Computed values

Si dangling bond (backed by three O) with added NH2 near the interface of nitrided SiO2 on Si(001), 5.9 Å into the a-SiO2 from interface 1
functional: HSE06
remark: one site in one model; the site was built around H, so may be tight; a lower structure may be missing; not checked against measurements
binding energy (positive if bound) relative to a free NH2 radical (charge 0 before and after): 4.12 eV
binding energy (positive if bound) relative to a free NH2 radical (Fermi level at the VBM of Si): 3.94 eV
binding energy (positive if bound) relative to a free NH2 radical (Fermi level at mid-gap of Si): 4.12 eV
binding energy (positive if bound) relative to a free NH2 radical (Fermi level at the CBM of Si): 4.12 eV